Calculated properties

Task: estimate the hybrid DFT (HSE06) result for YWN3 [Pm] (+2.4% biaxial strain in the (001) plane, other dimensions held).
Answer: computed smallest direct gap 1.773 eV

Q: What does DFT (LDA) give for HfIrCoAl [F-43m]?
A: The volume is 14 Å³/atom.

Task: estimate the hybrid DFT (HSE06) result for Ge4SSeTe2 [R3m].
Answer: computed band gap 0.6 eV

Q: What does SCAN give for SrCaSe4 [C2] (remark: doubtful: it includes the strain energy of another functional's geometry)?
A: The energy of mixing from SrSe2 and CaSe2 in the C2/c structure is 2.204 meV/atom.